Relaxed structures from a DFT study of an O vacancy holding one H in amorphous In-Sn-Zn oxide (In:Sn:Zn = 4:1:1)

They can include metastable forms and reference structures, such as a clean host or a free molecule. Learned potentials proposed many of the starting structures, and made any amorphous part.

A periodic cell (HIn40O89Sn10Zn10, charge +1), relaxed in HSE06:
150
Lattice="12.4698 0 0 0 12.4698 0 0 0 12.4698" pbc="T T T"
O 8.667 5.206 0.021
O 1.879 7.134 0.194
O 3.551 1.02 0.32
In 5.699 1.261 0.361
In 3.869 6.21 0.376
O 12.341 9.22 0.397
O 12.233 4.797 0.676
H 8.367 4.663 0.812
O 5.248 4.578 0.867
In 10.499 5.88 0.896
Zn 1.784 0.092 1.009
O 9.517 11.264 1.005
O 7.603 0.656 1.094
Sn 7.346 11.146 1.309
O 5.3 11.515 1.34
O 10.356 2.293 1.373
In 0.003 2.881 1.444
O 6.647 9.248 1.412
In 10.528 9.358 1.501
Sn 4.589 9.484 1.52
O 2.207 3.324 1.594
O 7.827 3.475 1.632
O 2.487 9.419 1.812
O 4.71 7.434 1.897
In 1.004 7.708 2.033
O 0.087 0.725 2.062
O 11.328 7.46 2.122
In 10.514 0.213 2.227
Sn 7.311 7.449 2.323
O 5.518 1.844 2.413
Sn 6.063 3.844 2.626
Zn 4.369 0.209 2.786
O 9.781 5.338 2.801
O 2.537 12.171 2.784
O 2.203 6.165 3.036
O 10.814 10.687 3.134
In 9.204 3.276 3.19
O 9.093 8.472 3.182
Sn 2.35 4.139 3.35
O 6.633 5.662 3.435
O 7.536 11.206 3.372
O 4.457 9.957 3.5
O 0.539 3.162 3.561
O 4.329 4.402 3.595
O 9.383 1.047 3.706
In 7.17 0.903 3.798
In 4.492 6.733 3.82
In 1.092 0.894 3.901
O 0.869 8.718 3.939
In 2.46 10.206 3.872
Sn 10.359 6.931 3.951
O 7.215 3.041 4.22
O 6.485 8.085 4.242
O 12.082 6.042 4.383
In 9.077 10.219 4.54
O 5.319 12.466 4.582
O 2.759 1.912 4.713
Zn 11.84 4.196 4.726
In 11.931 10.068 4.795
In 5.965 10.18 4.832
O 0.974 11.385 4.801
O 10.198 3.264 4.971
In 1.394 6.85 5.076
O 3.21 7.916 5.059
O 2.314 4.663 5.343
O 10.71 8.487 5.33
In 7.191 6.291 5.435
O 9.333 6.227 5.588
Zn 4.322 4.241 5.667
O 7.843 0.939 5.819
O 12.429 1.227 5.776
O 5.019 6.046 5.772
O 10.447 11.291 5.784
In 10.124 1.218 5.907
Sn 4.11 0.862 6.011
O 7.623 10.391 6.094
O 3.133 11.447 6.16
O 5.05 2.618 6.319
In 1.462 2.944 6.312
In 7.175 2.804 6.561
O 12.211 4 6.685
Zn 10.003 4.433 6.672
In 1.155 12.194 6.809
In 4.257 7.721 6.857
O 7.147 4.788 6.994
O 0.532 7.017 6.963
O 5.386 9.52 6.969
O 2.45 1.353 7.226
In 10.554 7.505 7.216
O 9.284 2.798 7.35
O 7.06 7.326 7.308
In 7.283 12.321 7.437
O 5.158 12.356 7.515
O 2.873 9.015 7.786
O 9.599 0.231 7.901
O 9.318 9.079 7.858
Sn 7.322 9.192 7.924
O 0.101 10.807 7.855
Sn 3.929 10.742 7.952
In 10.459 10.824 7.954
O 10.523 5.646 8.15
In 0.359 5.249 8.214
O 2.143 3.939 8.278
O 7.035 1.747 8.543
Sn 6.497 5.809 8.587
O 4.63 6.647 8.6
In 1.143 8.31 8.57
O 11.571 8.176 8.921
O 7.575 10.936 8.902
Zn 2.107 2.027 9.017
O 2.549 11.822 9.043
In 9.023 1.823 9.178
O 0.343 1.104 9.383
In 3.426 5.127 9.49
O 5.424 4.306 9.591
O 1.629 6.442 9.57
O 6.88 8.368 9.787
O 4.684 10.287 9.754
Zn 5.648 2.254 9.851
In 0.6 11.485 9.909
O 7.884 5.563 9.973
O 12.22 4.439 10.076
In 9.993 5.283 10.136
O 11 10.816 10.15
O 3.531 2.081 10.274
Zn 6.287 11.202 10.326
O 1.009 9.396 10.36
Zn 5.021 8.404 10.537
In 11.865 2.469 10.583
O 9.877 3.22 10.592
In 3.542 12.391 10.838
O 5.552 0.402 10.893
In 11.441 8.706 10.913
O 9.351 0.826 11.026
Zn 7.886 8.697 11.325
O 5.246 6.592 11.36
O 11.105 6.595 11.408
In 9.427 11.301 11.352
O 2.783 4.803 11.499
In 0.759 5.715 11.479
O 6.78 2.756 11.601
In 6.545 4.894 11.595
O 7.479 10.672 11.763
O 1.79 11.585 11.796
O 9.627 8.989 11.997
O 0.735 2.133 12.084
In 2.763 2.83 12.133
O 4.043 9.18 12.099
In 1.945 9.433 12.194
In 8.695 2.264 12.462

A periodic cell (HIn40O89Sn10Zn10, charge +1), relaxed in r2SCAN:
150
Lattice="12.4698 0 0 0 12.4698 0 0 0 12.4698" pbc="T T T"
O 12.213 9.307 0.136
O 3.531 1.012 0.351
In 5.754 1.317 0.351
O 7.511 6.788 0.411
O 1.749 7.072 0.361
In 3.776 6.285 0.454
O 5.234 4.75 0.824
In 10.25 5.918 0.81
O 12.274 5.076 0.951
Zn 1.771 12.453 0.987
O 9.448 11.249 1.086
O 5.273 11.442 1.21
Sn 7.343 11.132 1.334
O 7.554 0.698 1.374
Sn 4.649 9.431 1.419
O 10.297 2.311 1.532
In 0.067 3.015 1.454
O 7.661 3.584 1.51
O 6.675 9.165 1.462
In 10.695 9.519 1.487
O 2.27 3.486 1.6
O 2.689 9.577 1.557
O 0.216 0.908 1.9
O 4.829 7.346 2.039
O 11.067 7.507 1.991
In 0.655 6.815 2.139
In 10.643 0.25 2.165
Sn 6.977 7.331 2.345
O 5.335 1.902 2.354
Sn 5.979 3.845 2.624
Zn 4.281 0.167 2.695
O 11.616 10.956 2.71
O 9.713 5.428 2.794
H 8.608 7.67 2.756
O 2.48 12.036 2.751
In 9.088 3.477 3.072
O 2.304 5.968 3.212
O 6.736 5.613 3.415
O 4.452 9.888 3.425
O 7.335 11.127 3.38
Sn 2.484 3.826 3.529
O 0.823 8.552 3.546
O 0.54 3.094 3.589
In 7.097 0.879 3.683
O 4.417 4.406 3.745
O 9.882 9.111 3.739
In 2.399 10.032 3.696
O 9.488 0.42 3.893
In 1.044 0.722 3.853
Sn 10.345 7.061 3.937
O 12.131 5.992 3.991
In 4.237 6.73 3.962
O 7.242 2.979 4.117
O 6.334 8.011 4.338
O 2.794 1.82 4.461
In 11.827 9.88 4.529
O 5.257 12.443 4.476
Zn 11.773 4.201 4.552
In 8.978 10.836 4.643
O 10.166 3.194 4.809
O 0.97 11.18 4.815
In 5.859 10.102 4.87
In 1.15 7.047 5.102
O 3.066 8.098 5.086
O 2.371 4.404 5.479
In 7.096 6.336 5.487
O 9.263 6.393 5.521
O 11.53 7.992 5.613
O 7.772 0.871 5.733
O 12.415 1.169 5.769
O 10.65 11.104 5.831
Sn 4.089 0.837 5.905
In 10.138 1.187 5.854
Zn 4.305 4.233 5.88
O 4.876 6.094 5.936
O 7.513 10.436 6.137
O 3.177 11.401 6.167
O 5.071 2.562 6.255
In 1.255 2.902 6.386
In 7.18 2.749 6.531
O 12.105 4.212 6.551
Zn 10.065 4.291 6.69
In 1.162 12.036 6.751
O 7.113 4.756 6.947
In 3.946 7.679 6.994
O 2.416 1.322 7.065
O 1.481 6.779 7.096
O 5.348 9.424 7.121
O 9.296 2.664 7.247
In 10.235 7.433 7.22
O 7.183 7.244 7.445
In 7.243 12.262 7.406
O 5.147 12.4 7.501
O 9.566 0.09 7.783
O 9.242 9.097 7.884
O 0.215 10.644 7.916
In 10.552 10.731 7.943
O 2.902 9.121 8.025
Sn 3.961 10.821 8.007
O 10.387 5.566 8.143
Sn 7.239 9.146 8.073
In 0.311 5.336 8.226
O 1.894 3.785 8.374
O 7.03 1.725 8.51
In 1.096 8.355 8.506
Sn 6.441 5.726 8.634
O 11.564 7.99 8.781
Zn 2.246 1.776 8.948
O 4.606 6.806 8.907
O 7.52 10.936 8.971
O 2.579 11.956 9.046
In 9.012 1.592 9.136
O 5.205 4.225 9.236
O 0.38 0.975 9.259
In 3.273 5.059 9.416
O 1.579 6.446 9.673
Zn 5.67 2.324 9.839
O 6.784 8.351 9.937
O 4.592 10.423 9.94
In 0.643 11.401 9.945
O 12.141 4.513 10.077
O 7.756 5.455 10.092
O 10.979 10.789 10.084
In 9.941 5.101 10.166
Zn 4.847 8.456 10.244
O 3.547 2.106 10.29
In 12.046 2.475 10.344
O 10.037 2.938 10.263
O 1.02 9.31 10.335
Zn 6.307 11.233 10.425
In 11.325 8.637 10.799
O 5.597 0.468 10.905
In 3.584 12.378 10.908
O 9.089 0.673 11.096
In 9.345 11.121 11.34
O 11.057 6.587 11.384
O 2.875 4.9 11.515
In 0.692 5.724 11.496
O 6.805 2.781 11.567
Zn 7.706 8.393 11.674
O 1.821 11.501 11.785
O 9.554 9.022 11.922
O 7.377 10.58 11.854
O 0.748 2.465 12.004
O 9.264 4.508 12.14
In 7.094 4.847 12.118
O 4.178 8.309 12.072
In 2.838 2.884 12.159
In 1.783 9.234 12.244
In 8.819 2.334 12.392

A periodic cell (HIn40O89Sn10Zn10, charge +1), relaxed in HSE06:
150
Lattice="12.4698 0 0 0 12.4698 0 0 0 12.4698" pbc="T T T"
In 8.751 2.292 0.046
O 12.157 9.393 0.108
O 3.536 0.995 0.312
In 5.712 1.301 0.334
O 1.668 7.149 0.326
O 7.657 6.743 0.474
In 3.666 6.226 0.657
In 10.229 5.893 0.803
O 5.284 4.788 0.87
Zn 1.737 0.052 0.959
O 12.276 5.071 0.952
O 9.435 11.276 1.118
O 5.275 11.392 1.238
O 7.526 0.704 1.343
Sn 7.335 11.137 1.333
O 6.718 9.146 1.427
Sn 4.674 9.376 1.419
In 0.03 3.01 1.47
O 7.705 3.615 1.536
In 10.666 9.521 1.485
O 2.719 9.615 1.508
O 10.276 2.297 1.599
O 2.259 3.255 1.599
O 0.181 0.919 1.94
O 11.078 7.505 1.977
In 0.666 6.81 2.143
O 4.9 7.349 2.099
In 10.637 0.244 2.206
O 5.351 1.906 2.34
Sn 7.004 7.319 2.373
Sn 6.011 3.846 2.616
Zn 4.291 0.158 2.664
O 2.532 5.882 2.717
O 11.638 10.951 2.669
O 2.472 12.092 2.724
O 9.789 5.419 2.814
H 8.627 7.654 2.799
In 9.105 3.496 3.122
Sn 2.51 3.822 3.442
O 6.761 5.606 3.445
O 4.407 9.824 3.445
O 7.316 11.146 3.367
O 0.861 8.569 3.538
O 0.551 3.166 3.571
In 2.363 10.101 3.583
In 7.057 0.877 3.697
O 4.441 4.358 3.741
O 9.886 9.143 3.692
In 1.044 0.746 3.848
O 9.478 0.394 3.923
Sn 10.357 7.092 3.915
O 12.21 6.048 4.007
In 4.242 6.651 3.958
O 7.252 2.963 4.101
O 6.39 8.02 4.354
O 2.74 1.869 4.525
In 11.813 9.937 4.493
O 5.207 12.451 4.466
Zn 11.797 4.247 4.574
In 8.949 10.819 4.652
O 10.208 3.203 4.818
In 5.857 10.08 4.837
O 0.98 11.19 4.782
O 3.043 7.899 5.112
In 1.054 7.193 5.203
O 2.364 4.506 5.348
In 7.126 6.345 5.512
O 9.273 6.494 5.505
O 11.509 8.061 5.574
O 7.705 0.867 5.728
O 12.419 1.162 5.723
In 10.141 1.171 5.839
Zn 4.287 4.221 5.848
O 10.626 11.088 5.822
Sn 4.082 0.814 5.938
O 4.929 6.067 5.929
O 7.472 10.444 6.104
O 3.151 11.412 6.186
O 5.047 2.55 6.267
In 1.348 2.911 6.268
In 7.159 2.739 6.538
O 12.161 4.123 6.573
In 1.148 12.053 6.725
Zn 10.156 4.195 6.796
O 7.133 4.744 6.973
In 4.028 7.665 6.991
O 2.401 1.327 7.07
O 1.279 6.766 7.148
O 5.347 9.404 7.141
O 9.254 2.61 7.186
In 10.279 7.452 7.218
In 7.216 12.242 7.388
O 7.14 7.23 7.483
O 5.126 12.356 7.502
O 9.537 0.067 7.771
O 9.207 9.093 7.822
O 2.852 9.084 7.914
O 0.173 10.746 7.918
In 10.535 10.715 7.945
Sn 3.926 10.78 8.008
O 10.462 5.59 8.133
Sn 7.225 9.124 8.105
In 0.36 5.235 8.25
O 2.018 3.836 8.31
O 7.023 1.704 8.513
In 1.12 8.284 8.6
Sn 6.449 5.694 8.651
O 11.532 8.141 8.783
Zn 2.205 1.841 8.931
O 4.62 6.784 8.912
O 7.475 10.925 8.944
O 2.578 11.926 9.043
In 8.998 1.573 9.114
O 0.397 1.015 9.309
O 5.224 4.228 9.303
In 3.305 5.067 9.499
O 1.609 6.433 9.704
Zn 5.673 2.312 9.856
O 4.561 10.363 9.93
In 0.621 11.43 9.923
O 10.081 3.025 9.961
O 6.804 8.375 9.987
O 12.209 4.498 10.119
O 7.763 5.475 10.115
O 10.944 10.826 10.089
In 9.953 5.116 10.154
O 3.512 2.108 10.285
Zn 4.868 8.415 10.325
O 1.018 9.345 10.341
In 11.976 2.458 10.39
Zn 6.268 11.194 10.414
In 11.283 8.678 10.803
O 5.564 0.449 10.891
In 3.551 12.382 10.875
O 9.262 0.783 11.129
O 11.021 6.601 11.374
In 9.373 11.2 11.387
In 0.68 5.755 11.511
O 6.789 2.771 11.615
O 2.848 4.891 11.595
Zn 7.737 8.381 11.718
O 7.408 10.688 11.848
O 1.784 11.538 11.769
O 0.679 2.4 12.036
O 9.544 9.074 11.95
In 2.764 2.846 12.119
O 9.313 4.421 12.111
In 7.125 4.842 12.136
O 4.24 8.223 12.155
In 1.713 9.292 12.264

A periodic cell (HIn40O89Sn10Zn10, charge +1), relaxed in r2SCAN:
150
Lattice="12.4698 0 0 0 12.4698 0 0 0 12.4698" pbc="T T T"
O 1.824 7.086 0.28
H 5.864 7.133 0.315
O 3.589 0.999 0.379
In 5.828 1.428 0.365
O 12.315 9.264 0.387
O 12.313 4.789 0.71
O 5.297 4.641 0.925
In 10.533 5.826 0.902
Zn 1.753 0.034 0.974
In 3.439 5.752 0.96
O 9.438 11.22 0.991
O 7.485 0.591 1.418
O 10.333 2.264 1.368
In 12.402 2.854 1.38
Sn 7.261 11.06 1.362
O 5.193 11.327 1.361
O 2.541 3.771 1.497
O 6.638 9.106 1.512
Sn 4.548 9.329 1.517
In 10.479 9.34 1.454
O 7.737 3.479 1.575
O 2.474 9.399 1.799
O 4.691 7.276 1.906
O 0.07 0.697 1.993
O 11.303 7.471 2.13
In 0.968 7.696 2.108
In 10.477 0.15 2.182
O 5.366 1.931 2.386
Sn 7.367 7.396 2.488
Zn 4.322 0.244 2.579
Sn 6.06 3.846 2.701
O 9.75 5.341 2.802
O 2.505 12.163 2.77
O 2.302 6.11 3.014
In 9.17 3.261 3.122
O 10.794 10.632 3.121
O 9.06 8.408 3.237
O 0.563 3.133 3.417
O 7.505 11.068 3.434
Sn 2.453 3.973 3.465
O 6.729 5.635 3.551
O 4.425 9.686 3.565
In 7.184 0.839 3.699
O 9.418 0.989 3.707
O 4.396 4.48 3.728
In 1.041 0.895 3.868
In 2.488 10.265 3.903
In 4.543 6.8 3.966
Sn 10.388 6.9 3.968
O 0.943 8.703 4.002
O 7.236 2.98 4.205
O 12.156 6.008 4.266
O 6.474 8.024 4.361
O 5.274 12.417 4.436
O 2.747 2.032 4.539
Zn 11.832 4.171 4.616
In 9.08 10.175 4.599
In 11.943 10.031 4.779
In 5.939 10.184 4.839
O 0.933 11.419 4.785
O 10.213 3.248 4.892
In 1.415 6.781 5.122
O 3.215 7.808 5.262
O 10.705 8.463 5.324
O 2.295 4.65 5.413
In 7.238 6.238 5.566
O 9.404 6.177 5.646
O 7.81 0.873 5.758
O 12.449 1.263 5.777
Zn 4.313 4.255 5.808
O 10.483 11.258 5.794
Sn 4.142 0.852 5.882
In 10.108 1.167 5.855
O 5.047 6.004 5.999
O 7.592 10.377 6.138
O 3.139 11.4 6.066
O 5.071 2.594 6.245
In 1.376 2.952 6.365
In 7.201 2.764 6.532
O 12.141 4.077 6.618
Zn 10.023 4.369 6.686
In 1.149 12.178 6.812
O 0.424 7.028 6.949
O 2.502 1.348 7.075
O 7.275 4.736 7.082
In 4.294 7.69 7.061
O 5.375 9.525 7.056
In 10.514 7.443 7.228
O 9.32 2.699 7.284
O 7.011 7.289 7.402
In 7.301 12.28 7.415
O 5.162 12.362 7.421
O 9.282 9.04 7.807
O 0.156 10.709 7.84
O 9.619 0.147 7.866
O 2.907 9.033 7.924
Sn 3.923 10.797 7.934
Sn 7.308 9.192 7.981
In 10.492 10.737 7.977
In 0.283 5.261 8.226
O 10.495 5.593 8.232
O 2.033 3.848 8.298
O 7.032 1.723 8.506
In 1.073 8.368 8.506
Sn 6.484 5.736 8.675
Zn 2.254 1.859 8.94
O 11.503 8.263 8.892
O 4.659 6.825 8.999
O 7.635 10.967 8.963
O 2.532 11.913 8.973
In 9.031 1.692 9.151
O 0.409 1.037 9.256
O 5.255 4.236 9.303
In 3.343 5.106 9.446
O 1.606 6.456 9.503
Zn 5.698 2.322 9.837
O 6.788 8.491 9.804
O 4.629 10.521 9.832
In 0.626 11.446 9.918
O 12.247 4.451 10.118
O 7.835 5.5 10.077
In 9.986 5.197 10.237
O 10.986 10.852 10.171
O 3.576 2.025 10.269
O 10.044 3.013 10.42
Zn 4.933 8.533 10.378
O 0.997 9.363 10.357
Zn 6.352 11.275 10.362
In 12.052 2.447 10.462
In 11.391 8.71 10.921
In 3.642 12.332 10.874
O 5.648 0.482 10.959
O 9.001 0.747 11.081
In 9.288 11.203 11.312
O 11.197 6.632 11.431
O 6.83 2.859 11.547
O 2.825 4.819 11.482
In 0.766 5.755 11.468
Zn 7.652 8.496 11.553
O 7.347 10.562 11.847
O 1.849 11.538 11.775
O 6.397 6.981 11.988
O 4.042 8.96 12.044
O 9.523 8.95 11.96
O 0.817 2.103 12.095
In 2.833 2.803 12.11
In 7.003 4.929 12.077
O 9.156 4.774 12.211
In 1.94 9.348 12.187
In 8.855 2.492 12.325

A periodic cell (HIn40O89Sn10Zn10, charge +1), relaxed in HSE06:
150
Lattice="12.4698 0 0 0 12.4698 0 0 0 12.4698" pbc="T T T"
O 1.807 7.071 0.294
H 5.894 7.141 0.308
O 3.579 1.003 0.368
In 5.83 1.434 0.364
O 12.301 9.278 0.354
O 12.28 4.772 0.694
O 5.33 4.684 0.934
In 10.524 5.834 0.905
Zn 1.738 0.048 0.957
In 3.442 5.747 0.965
O 9.434 11.226 1.015
O 10.311 2.253 1.37
In 12.362 2.852 1.394
In 10.502 9.345 1.447
Sn 7.23 11.048 1.369
O 5.173 11.306 1.365
O 7.44 0.566 1.451
O 2.581 3.783 1.498
O 6.619 9.109 1.524
Sn 4.539 9.314 1.522
O 7.749 3.482 1.585
O 2.464 9.392 1.788
O 4.64 7.278 1.918
O 0.043 0.7 2.013
O 11.309 7.478 2.132
In 0.979 7.661 2.127
In 10.467 0.144 2.203
O 5.341 1.968 2.346
Sn 7.417 7.374 2.466
Zn 4.318 0.256 2.568
Sn 6.066 3.855 2.695
O 9.799 5.331 2.814
O 2.491 12.174 2.753
O 2.263 6.082 3.011
In 9.157 3.268 3.131
O 10.799 10.618 3.116
O 9.078 8.404 3.307
O 0.575 3.137 3.396
O 7.498 11.058 3.435
Sn 2.454 3.975 3.456
O 6.723 5.62 3.583
O 4.402 9.704 3.568
In 7.18 0.829 3.706
O 9.413 0.974 3.721
O 4.393 4.483 3.717
In 2.464 10.276 3.843
In 1.043 0.894 3.863
In 4.593 6.781 3.969
Sn 10.4 6.9 3.984
O 0.957 8.7 3.994
O 7.228 2.956 4.188
O 12.159 6.012 4.289
O 6.472 8.013 4.346
O 5.265 12.437 4.427
O 2.741 2.021 4.532
Zn 11.841 4.167 4.611
In 9.072 10.178 4.595
In 11.941 10.017 4.765
In 5.942 10.151 4.814
O 0.93 11.405 4.768
O 10.22 3.239 4.877
In 1.425 6.769 5.125
O 3.235 7.746 5.25
O 2.295 4.624 5.4
O 10.777 8.424 5.354
In 7.245 6.242 5.574
O 9.404 6.182 5.649
O 7.802 0.878 5.762
O 12.454 1.256 5.757
Zn 4.321 4.255 5.791
O 10.475 11.223 5.783
Sn 4.136 0.849 5.878
In 10.096 1.181 5.851
O 5.067 6 6.022
O 7.575 10.359 6.12
O 3.127 11.422 6.083
O 5.069 2.583 6.237
In 1.382 2.949 6.361
In 7.191 2.759 6.538
O 12.15 4.063 6.623
Zn 10.035 4.37 6.69
In 1.153 12.177 6.78
O 0.493 6.994 6.977
O 2.491 1.352 7.067
O 7.263 4.727 7.077
In 4.29 7.691 7.053
O 5.37 9.515 7.064
In 10.515 7.454 7.245
O 9.31 2.701 7.274
O 7.04 7.283 7.418
In 7.279 12.279 7.395
O 5.155 12.356 7.403
O 9.63 0.157 7.846
O 9.281 9.053 7.811
O 0.136 10.781 7.85
O 2.903 9.038 7.911
Sn 3.919 10.801 7.934
Sn 7.304 9.193 7.976
In 10.487 10.749 7.972
In 0.297 5.245 8.229
O 10.512 5.607 8.238
O 2.044 3.857 8.294
O 7.043 1.715 8.507
In 1.105 8.325 8.539
Sn 6.477 5.725 8.66
Zn 2.253 1.85 8.938
O 11.527 8.283 8.877
O 7.607 10.977 8.924
O 4.661 6.805 8.972
O 2.542 11.919 8.979
In 9.039 1.683 9.137
O 0.414 1.05 9.314
O 5.255 4.238 9.305
In 3.347 5.096 9.46
O 1.611 6.438 9.532
Zn 5.709 2.327 9.846
O 6.785 8.53 9.804
O 4.626 10.54 9.828
In 0.63 11.446 9.905
O 12.251 4.452 10.119
O 7.827 5.498 10.06
In 9.982 5.2 10.232
O 10.973 10.858 10.174
O 3.559 2.029 10.285
O 10.046 3.017 10.399
Zn 4.936 8.559 10.388
O 1 9.366 10.353
Zn 6.36 11.283 10.36
In 12.051 2.463 10.483
In 11.386 8.717 10.907
In 3.636 12.342 10.874
O 5.638 0.489 10.972
O 9.02 0.765 11.083
O 11.187 6.634 11.425
In 9.315 11.231 11.355
O 2.824 4.813 11.489
In 0.757 5.749 11.479
Zn 7.665 8.514 11.547
O 6.836 2.87 11.568
O 1.847 11.536 11.764
O 7.37 10.589 11.854
O 6.404 6.993 11.97
O 9.537 8.966 11.969
O 0.797 2.122 12.126
In 2.813 2.801 12.119
In 7.009 4.948 12.074
O 4.022 8.962 12.053
O 9.156 4.783 12.202
In 1.924 9.349 12.19
In 8.861 2.519 12.314
